DFT results

TiCsF4 (Imma) / r²SCAN / maximum magnetic moment on an individual atom: 0.68 Bohr magnetons / saturation magnetic polarisation Js: 0.00 T / energy of the lowest non-ferromagnetic order relative to the ferromagnetic state: -15 meV per magnetic atom
baddeleyite-type NbON / r2SCANh / E_f: -2.00 eV/atom
EuCaSi2N4 (I-4) / r²SCAN / maximum magnetic moment on an individual atom: 6.70 Bohr magnetons / saturation magnetic polarisation Js: 0.82 T / energy of the lowest non-ferromagnetic order relative to the ferromagnetic state: 4 meV per magnetic atom
MnPtBe (P-62m) / r²SCAN / maximum magnetic moment on an individual atom: 3.89 Bohr magnetons / saturation magnetic polarisation Js: 0.40 T / spin polarization ratio at the Fermi energy (absolute value): 4 % / energy of the lowest non-ferromagnetic order relative to the ferromagnetic state: -28 meV per magnetic atom
ilmenite-type MnGeO3 (R-3), start: HSE06 / spin-polarised G0W0@HSE06 (with PBE+U's spin-orbit coupling added) / HSE06+G0W0 band gap with spin-orbit coupling: 4.70 eV / splitting between majority- and minority-spin CBMs (HSE06-based G0W0, SOC included): 0.00 eV / offset of the lowest unoccupied d level above the conduction band edge from HSE06-based G₀W₀ including spin-orbit coupling: 2.50 eV
Os3Sb2As4 (P-1), spin-restricted / r²SCAN / density: 11.06 g/cc / atomization energy per atom: 4.71 eV/atom
AcBr3 (P63/m) / r²SCAN / density: 5.66 g/cc / ΔE vs. competing phases: -429 meV/atom / atomization energy per atom: 4.28 eV/atom [expt.: density 5.85 g/cm³ (298 K)]
BiLiPoI2 (R3m) / r²SCAN / volume per atom: 37.9 Å3/atom
Mo2Mn2NaO10H3 (C2/m) / r2SCAN+rVV10 / maximum magnetic moment on an individual atom: 4.13 Bohr magnetons / saturation magnetic polarisation Js: 0.00 T / energy of the lowest non-ferromagnetic order relative to the ferromagnetic state: -15 meV per magnetic atom
HfMg2O4 (Imma) / HSE / theoretical VBM–CBM gap: 5.99 eV
Cs3Sb3O8 (P-3m1) / r²SCAN / E_f: -1.50 eV/atom
ThNa2F6 (P-62m) / r²SCAN / volume per atom: 13.0 Å3/atom